Simulation summary

formula  space group  system  theory  remark  result
reaction PtF6* → PtF5* + F* on Si-terminated PtSi(011) (axes b < a < c) precovered with 5.1 F per nm²  -  slab area 1.58 × 10⁻¹⁴ cm² per cell  rev-vdW-DF2  this method missed its lab check on clean surfaces' barriers; the barrier may be too high, as the path starts above the reactants' lowest state; the surface itself rearranges; the layer rearranges into a higher form than its reference, and a lower one may exist; a lower path, on which other bonds change too, may exist; any barrier to entering the layer is left out; further bonds break past the saddle  apparent activation energy relative to the gas-phase reactant -3.54 eV
InGaZnO₄ (R3m) with [Si_Ga] = 4.9×10²⁰ cm⁻³ (4% of all Ga sites)  -  Ga and Zn on separate crystal planes, periodically arranged neutral dopants, cell fixed to the undoped r2SCAN one, spin-orbit interaction omitted  r²SCAN  not checked against measurements  no. of mobile electrons per dopant atom 1
F-43m GaSb host with mercury incorporated at 3.12% of the gallium lattice positions (5.5×10²⁰ cm⁻³)  -  ordered doping with neutral centers, lattice parameters constrained to undoped r2SCAN+rVV10 values, excluding spin-orbit coupling  r²SCAN  the same calculation in HSE06 missed its lab check  blue shift of the absorption edge 0.410 eV; free-hole optical mass m_opt 0.322 m_0; unscreened free-carrier plasma energy 1.53 eV
cubic Au (gold)  Fm3̄m  Nᵢ diffusion  PBEsol on rescaled r2SCAN geometries  the same calculation in r2SCAN missed its lab check on diffusivities  Em (3D diffusion, without ZPE) 0.72 eV; activation energy for three-dimensional migration including r2SCAN zero-point energy 0.69 eV
free-standing ZrO₂ slab (parent phase: monoclinic P21/c, orientation: (001), cation layers: 6)  -  1 Y_Zr and 1 H_i in a bare 2×1 cell of 54 Å², dopants in the first cation layer  one-shot HSE06 on r2SCAN+rVV10 orbitals and geometries  the same calculation in r2SCAN+rVV10 missed its lab check  Y seg. energy vs. mid-slab position (favourable when negative) -1.514 eV per Y
interstitial carbon near the 4H-SiC(0001)/Al₂O₃ interface  -  Si-face (0001) 4H-SiC/a-Al₂O₃ interface 1, 3.1 Å on the Al₂O₃ side, bonded to 1 Al + 2 O in the +2 state and to 4 Al in the -4 state  r²SCAN  one site in one model; a metastable level in HSE06; its depth differs with its charge; the same calculation in HSE06 missed its lab check  (+2/+1) charge transition level above the VBM of 4H-SiC 0.57 eV; (+1/0) charge transition level above the VBM of 4H-SiC 0.52 eV
indium zinc oxide (amorphous, 2 In per 1 Zn)  -  O atom (bonded to 1 In and 3 Zn; 3.06 Å from the defect) at an O vacancy holding two H (charge +2; as one H on metal and a hydroxyl; the missing O was bonded to 1 In and 2 Zn; nearest metals Zn at 1.7 Å, In at 2.1 Å, Zn at 2.5 Å, In at 3.4 Å and In at 3.5 Å)  LAK on r2SCAN geometries  such values missed their lab check; a learned potential made the glass  C_Q (e²qQ/h) of ¹⁷O -1.43 MHz
cubic indium phosphide  F4̄3m  Ta incorporated on the In sublattice, total magnetization (μB): 1 for q = +1, 2 for q = 0  r²SCAN  such barriers missed their lab check, and real ones can be far lower  classical electron trapping barrier from configuration-coordinate potential energy curves, defect charge +1 before capture 0.09 eV; activation barrier for capture of an electron at charge +1, Marcus model 0.09 eV; hole capture barrier from Marcus theory (initial charge state 0) 0.82 eV
2H-tungsten disulfide  -  missing W atom, total magnetization (μB): 0 for q = 0, 1 for q = -1  DD-r2SCAN  such values missed their lab check  E(q = 0, Req of q = -1) − E(q = 0, Req of q = 0) 0.07 eV; Huang–Rhys factor in charge state 0, starting from the geometry of charge state -1 4.3; 1D effective phonon energy ħΩ, charge 0, 0/-1 CCD 16 meV; E(q = -1, Req of q = 0) − E(q = -1, Req of q = -1) 0.08 eV; Huang–Rhys factor in charge state -1, starting from the geometry of charge state 0 4.5; 1D effective phonon energy ħΩ, charge -1, 0/-1 CCD 17 meV
gallium zinc oxide (amorphous, 1 Ga per 1 Zn)  -  O atom (bonded to 2 Ga and 2 Zn; 3.30 Å from the defect) at an O vacancy holding one H (charge -1; as H on metal; the missing O was bonded to 1 Ga and 2 Zn; nearest metals Ga at 1.7 Å, Zn at 2.0 Å, Zn at 2.3 Å, Zn at 2.8 Å and Ga at 3.6 Å)  LAK on r2SCAN geometries  such values missed their lab check; a learned potential made the glass; it may ionize in a larger cell; metals trap two of the electrons  C_Q (e²qQ/h) of ¹⁷O -1.70 MHz
gaseous Sn(iPr)(NMe2)2  -  name: bis(dimethylamido)(isopropyl)tin  binary-encounter-Bethe (BEB) theory on G0W0 levels//ωB97X-D3(BJ)  not checked against measurements  electron-impact ionization rate constant (Maxwellian EEDF, Te = 2 eV) 1.6e-15 m³/s; electron-impact ionization rate constant (Maxwellian EEDF, Te = 3 eV) 9.5e-15 m³/s; electron-impact ionization rate constant (Maxwellian EEDF, Te = 5 eV) 5.1e-14 m³/s; electron-impact ionization rate constant (Maxwellian EEDF, Te = 10 eV) 2.4e-13 m³/s
Si(SiH₃)(OH)₂-H + CH3COOOH + HF reaction in water oxidizing the Si-H bond (silicon cluster model)  -  3 explicit H2O added, c(etchant) = 1 mol/L, etchant parts already associated, alternative path other than the lowest, one-step oxidation  LC-ωPBE-D3(BJ)/SMD//B3LYP-D4  this method missed its lab check  Gibbs energy of activation at 25 °C taken as the largest increase from the reactants or any preceding minimum 146.8 kJ/mol
cristobalite-like germanium diselenide  I4̄2d  Pd interstitial  HSE06  a lower state may be missing; less sure for a partly filled d or f shell; the host's gap may be too narrow; this method missed its lab check  E(+/0) - E_VBM 1.12 eV; E_CBM - E(+/0) 1.32 eV
7-cation-layer free-standing (0001) slab of hexagonal wurtzite ZnO (P63mc)  -  2×2 cell, with 2 × (OH⁻ added on the positive face and H⁺ added on the negative face), doped with 2 N for O and 1 O vacancy per 36 Å² cell, dopants in the outermost cation layer at the polarization's negative face  r2SCAN+rVV10  not checked against measurements; sensitive to the arrangement of H  E_vac offset change vs. undoped film (P+ face minus P− face) -0.40 eV
gas-phase reaction Co(acac)2 + SiH₂Cl₂ → Co(SiHCl₂)(acac) + Hacac  -  Hacac: acetylacetone (enol), acac: acetylacetonate  r2SCAN-D4//ωB97X-D3(BJ)  not checked against measurements; the saddle lies below the separated products  ΔH_act at 298 K (quartet PES, separated reactants as zero) 115.1 kJ/mol
amorphous multicomponent oxide with In, Ga and Zn cations in a mole ratio of 1:1:4  -  O atom (neighbours Ga at 1.91 Å (which has 4 O), Ga at 1.98 Å (4 O), Zn at 2.03 Å (4 O), In at 2.29 Å (5 O); 3.05 Å from the defect) at an O vacancy (charge +2; the missing O was bonded to 2 In and 2 Zn; nearest metals Zn at 2.2 Å, Zn at 2.2 Å, Ga at 2.7 Å, In at 2.8 Å and In at 2.9 Å)  r²SCAN  not checked against measurements; a learned potential made the glass; without the cell's charged background, about 0.2 eV higher per unit of positive charge; with the core hole its sign may differ  initial-state O 1s core-level shift (CLS) from the mean O binding energy in the defect-free film 0.84 eV; change in the atom's initial-state O 1s binding energy on introducing the defect 0.96 eV
clean AlN(101̄0)  -  C atom (bonded to O and Co) of intact adsorbed CoCp(CO)2, surface concentration Γ = 1.08 nm⁻²  r2SCAN ΔSCF on r2SCAN+rVV10 geometries  not checked against measurements  initial-state part of the C 1s shift (relative to C bonded to O and Co in gaseous CoCp(CO)2) 1.01 eV
α-cristobalite SiO2(101) with 4.9 single silanols per nm²  -  band of the skeletal bend at C bonded to three C and Hf (mixed with the skeletal bend at CH bonded to two C and Hf; 2 modes per cell) at the reacting site after the step O-H* + Hf(MeCp)2Me(OMe) → O-Hf(MeCp)2Me* + MeOH, 1.6 nm² cell  PBEsol  not checked against measurements; the product may have lower forms; rough, from few k-points  infrared intensity per cell, sum of the two in-plane polarizations 6.3 km/mol
V-substituted 2H-WS₂ (P63/mmc, 3.12% of W replaced, N_V = 5.7×10²⁰ cm⁻³)  -  bulk layered structure, periodically repeated neutral impurities, r2SCAN+rVV10 lattice of the pure host, spin-orbit coupling not included  LAK on r2SCAN+rVV10 geometries  not checked against measurements  EV − EF (undoped host with the same number of holes in jellium) 0.368 eV
aqueous-phase reaction between NH₂OH and GeH(OH)₂(SiH₃) forming GeH(OH)₂(ONH₂) and SiH₄  -  solutes in molecular (undissociated) form, 1 M in pure water, implicit solvation only  ωB97M-V/C-PCM//B3LYP-D4  checked against only a few measurements  G(products) − G(reactants) at 25 °C -30.6 kJ/mol
bare W(110)  -  C atom (in C8H21N2Si; bonded to 3 H and C, and to W of the surface) of reacted SiH2(NEt2)2 (split into C8H21N2Si (on W) and H (on W)), coverage 0.67 per nm²  RPBE ΔSCF on r2SCAN+rVV10 geometries  not checked against measurements; other products may be lower  core-level C 1s binding-energy shift (relative to C bonded to 3 H and C in gaseous SiH2(NEt2)2, after adding the adsorbate-free surface's work function) -0.36 eV
Al(CH3)3 adsorbed on Pt(111)  -  -  r2SCAN+rVV10//rev-vdW-DF2  the same calculation in rev-vdW-DF2 missed its lab check; a bond is so stretched that an adsorbate may be little more than its pieces  binding energy to the surface (negative if bound) -3.23 eV; ΔEf (vs. Al(s), CH₄(g), H₂(g)) -1.05 eV
hafnon (hafnium silicate)  -  Sbᵢ diffusion, path: the lowest for long-range travel along one line, charge -1  HSE06  not checked against measurements  activation energy for migration 0.63 eV
wurtzite GaN  P63mc  Ge on Ga's site next to Li on Ga's site, charge -1  r²SCAN  -  N Bader charge (one atom, 1.2 Å from the defect center) -1.64 e; N Bader charge (one atom, 2.1 Å from the defect center) -1.61 e; mean Bader charge per atom for 2 N atoms lying 2.6 Å from the defect center -1.65 e; mean Bader charge per atom for 4 Ga atoms lying 2.7 Å from the defect center 1.61 e; mean Bader charge per atom for 2 N atoms lying 3.1 Å from the defect center -1.61 e; N Bader charge (one atom, 3.4 Å from the defect center) -1.65 e
gallium zinc oxide (amorphous, 2 Ga per 1 Zn)  -  O atom (bonded to 2 Ga and 1 Zn at 1.82 to 1.88 Å), quenched, defect-free, sample ID 8  r2SCAN with semicore states  such values missed their lab check; a learned potential made the glass  C_Q (e²qQ/h) of ¹⁷O 5.72 MHz
the aqueous cleavage of the Si-N bond of Si(NH2)F2-N(SiH3)2 (a cluster model of silicon nitride) by HF with HCl  -  3 further explicit waters, etchant at 1 mol/L, its parts already together, associative path  PBE0-D3(BJ)/SMD//B3LYP-D4  this method missed its lab check; the change with temperature is unreliable; a structure keeps a stray imaginary mode; probably overstates the barrier, as another protonated group would leave first; ωB97M-V's Si-N barriers are far below those from measured etch rates  log10 of the Eyring rate constant per bond (s⁻¹) at 80 °C and 1 M preassociated etchant 8.4
amorphous multicomponent oxide with In, Ga and Zn cations in a mole ratio of 2:1:3  -  O atom (bonded to 2 In, 1 Ga and 1 Zn; 3.83 Å from the defect) at interstitial H (charge -1; as H on metal; nearest metals Zn at 1.6 Å, In at 1.9 Å, Zn at 2.4 Å, Zn at 2.5 Å and Ga at 2.9 Å)  LAK on r2SCAN geometries  such values missed their lab check; a learned potential made the glass; usually not the lowest form at this charge  C_Q (e²qQ/h) of ¹⁷O 3.33 MHz
clean Si₀.₅Ge₀.₅(100) with the p(2×2) buckled-dimer reconstruction  -  one impact of a neutral 15 eV Ar atom, incident along the normal, aimed at a point 0.1 Å from the highest atom, which is Ge, on a line that passes 0.09 Å from Ge at the top and 1.84 Å from Ge 1.7 Å below the top, slab at 0 K  r²SCAN  not checked against measurements; the slab is thin for this impact; not converged with the k-mesh; one trajectory, not a mean  permanent energy change of the relaxed substrate and any sputtered or scattered species at rest, referenced to the unbombarded substrate and free projectile 3.93 eV
the reaction Hf(NH3)Br3* → Hf(NH2)Br3* + H* on Hf/N-terminated HfN(100)  -  -  RPBE//rev-vdW-DF2  the barrier may be too low, as DFT didn't follow the whole path  activation energy from the adsorbed reactant 0.33 eV
indium zinc oxide (amorphous, 1 In per 5 Zn)  -  In atom (neighbours O at 2.14, 2.19, 2.23 and 2.42 Å; nearest metal Zn at 3.07 Å; 2.22 Å from the defect) with the most spin in its sphere at an O vacancy holding one H (charge 0; as H on metal; the missing O was bonded to 3 In; nearest metals In at 2.1 Å, In at 2.2 Å, In at 2.8 Å, In at 3.5 Å and Zn at 3.6 Å)  r²SCAN  not checked against measurements; a learned potential made the glass; it may ionize in a larger cell; this method's Ga and In couplings were 30 to 70% too small in two measured radicals; the isotropic part lacks core polarization; this form is never the stable one in HSE06  ¹¹⁵In hyperfine tensor average (Axx + Ayy + Azz)/3 6238 MHz; smallest-magnitude eigenvalue of the In-115 hyperfine matrix 6158 MHz; principal value of A(¹¹⁵In) with the second-largest magnitude 6161 MHz; A_max(¹¹⁵In) (hyperfine principal value of largest magnitude) 6395 MHz
monoclinic ScAl₇N₈  Cm  Bi incorporated on the Al sublattice, chemically ordered alloy, 2a site, 4 N neighbors, mean bond length 1.91 Å  HSE06  -  most positive thermodynamically stable charge state 2 e; lowest thermodynamically stable charge state -2 e
gaseous tBuOH  -  name: tert-butanol  G0W0@ωB97X-D3(BJ)//ωB97X-D3(BJ)  -  IE of occupied level 7, numbered from the top with degenerate levels merged 14.2 eV; IE of occupied level 8, numbered from the top with degenerate levels merged 14.7 eV; IE of occupied level 9, numbered from the top with degenerate levels merged 15.7 eV; IE of occupied level 10, numbered from the top with degenerate levels merged 16.8 eV; IE of occupied level 11, numbered from the top with degenerate levels merged 19.2 eV